Crystal, Space group, System, Functional, Remark, Result
Al2BP3, "I-4m2, No. 119", -, r2SCANh, -, calculated smallest direct gap 1.904 eV
TiZrTa2N4, Pmm2, -, DFT (PBEsol), -, lowest optical phonon at the zone centre (negative if imaginary) 133.5 cm⁻¹; electron-phonon coupling constant λ 0.381; electrons' mean free path at 300 K 6.601 nm
ordered Ba0.75Ca0.25Se, "Pm-3m, No. 221", -, DFT (PBEsol), -, mean electronic relative permittivity 5.628; long-wavelength refractive index (mean over directions) 2.372; birefringence (extraordinary less ordinary index) 0.000
BiCuO4, Cmmm, -0.5% biaxial strain in the (001) plane, HISS, doubtful: it relaxed to a cell whose proportions differ from the given one's by over 8%, volume 11.0 Å³/atom
Y2Se3, "R-3c, No. 167", -, MS2, doubtful: it includes the strain energy of another functional's geometry, formation energy -2.01 eV/atom
LaScIr, P4/nmm, -, PET-MAD-S 1.6 (machine-learned potential), doubtful: it relaxed to a cell whose proportions differ from the given one's by over 8%, shear modulus (Hill average) 8.52 GPa; Young's modulus (Hill average) 24.61 GPa; elastic constant C11 89.97 GPa; elastic constant C12 62.47 GPa; elastic constant C13 60.41 GPa; elastic constant C33 125.0 GPa
Ga2Mo2LaC, "P4/mmm, No. 123", on the lattice of LaMo2Si2C, DFT (r2SCAN), without LO-TO splitting, highest zone-center phonon frequency 551 cm-1
SrPbAlTaO6, F-43m, -, DFT (r2SCAN), -, formation energy -2.94 eV/atom
BaAg2Ga3, P6/mmm, -, hybrid DFT (HSE06), doubtful, density of states within about 0.2 eV of the Fermi level 0.336 states/eV per atom
SrPdSn3, Fmm2, -, rMS-RPBEl, -, density of states within about 0.4 eV of the Fermi level 0.342 states/eV per atom
GaCuMg2Se4, "I-42m, No. 121", -, DFT (r2SCAN), -, density 4.308 g/cm³; mean distance to the nearest neighbour 2.465 Å; lattice constant a 5.777 Å; lattice constant c 11.50 Å; mean distance from the Se site to its 4 nearest neighbours 2.499 Å
ZrPtGa, P63/mmc, +1.5% uniaxial strain along [11-20], r2SCAN+SOC, -, volume 17.2 Å³/atom